{"formula": "Ag5Zn2Ga5", "sg": "C2/m", "xc": "r2SCAN", "electrons per atom (filled shells, Ag 4d)": 9.8, "band centre from the Fermi level (filled shells, Ag 4d) [eV]": -5.28, "electrons per atom (filled shells, Zn 3d)": 10, "band centre from the Fermi level (filled shells, Zn 3d) [eV]": -7.69, "electrons per atom (filled shells, Ga 4s)": 1.4, "band centre from the Fermi level (filled shells, Ga 4s) [eV]": -6.18}
{"formula": "NiRuSi2Y", "sg": "#119", "xc": "r2SCAN", "width of hyperbolic range [eV]": 0.00, "mean interband ε2 from 800 to 2500 nm": 33}
{"formula": "ReGa4", "sg": "Im-3m", "xc": "r2SCAN", "reflectance (450 nm) [%]": 45, "reflectance (550 nm) [%]": 37, "reflectance (633 nm) [%]": 28, "reflectance (650 nm) [%]": 26}
{"formula": "C9H15N3O", "sg": "#2", "xc": "HSE06", "calculated least direct gap [eV]": 4.85, "calculated band gap with spin-orbit coupling [eV]": 4.76}
{"formula": "type III GdKO12P4", "xc": "r2SCAN", "effective density of valence states at 300 K [per cm³]": 5.1e+20, "distance to the next valence band of its spin [eV]": 0.00, "distance to the valence top of the other spin [eV]": 0.01}
{"formula": "Al2Si4Sr3", "sg": "#12", "xc": "r2SCAN", "nearest neighbours (Al–Si) [Å]": 2.47, "nearest neighbours (Si–Si) [Å]": 2.51, "nearest neighbours (Sr–Si) [Å]": 3.07}
{"formula": "AlLiMgPt", "sg": "#216", "xc": "r2SCAN", "mean Bader charge (Li) [e]": 0.84, "mean Bader charge (Mg) [e]": 1.57, "mean Bader charge (Pt) [e]": -3.72, "mean Bader charge (Al) [e]": 1.32}
{"formula": "Zr5TiAu2", "sg": "P-4m2", "xc": "r2SCAN", "formation energy [eV/atom]": -0.4}
{"formula": "C8H12FeK2N12", "sg": "R-3", "xc": "r2SCAN + spin-orbit coupling", "valence spin splitting [meV]": 0.00, "valence spin splitting coefficient α [eV Å]": 0.00, "conduction spin splitting [meV]": 0.00, "conduction spin splitting coefficient α [eV Å]": 0.00}
{"formula": "RbCu2(CN)3·H2O", "sg": "#14", "xc": "r2SCAN + spin-orbit coupling", "valence spin splitting [meV]": 0.00, "valence spin splitting coefficient α [eV Å]": 0.00, "conduction spin splitting [meV]": 0.00, "conduction spin splitting coefficient α [eV Å]": 0.00}
{"formula": "Hf2Ni3Sn2", "sg": "#160", "xc": "r2SCAN", "electrons per atom (filled shells, Hf 5d)": 3.2, "band centre from the Fermi level (filled shells, Hf 5d) [eV]": -2.89, "electrons per atom (filled shells, Ni 3d)": 8.9, "band centre from the Fermi level (filled shells, Ni 3d) [eV]": -2.27, "electrons per atom (filled shells, Sn 5s)": 1.3, "band centre from the Fermi level (filled shells, Sn 5s) [eV]": -8.64}
{"formula": "Ce2Cl6Rb", "sg": "#15", "xc": "r2SCAN+U shifted to the HSE06 gap", "refractive index at long wavelengths": 1.96, "electronic permittivity": 3.82, "refractive index at 589 nm": 1.67, "birefringence at long wavelengths": 0.698, "birefringence at 589 nm": 0.032, "onset of direct absorption at 1 per μm [eV]": 1.14}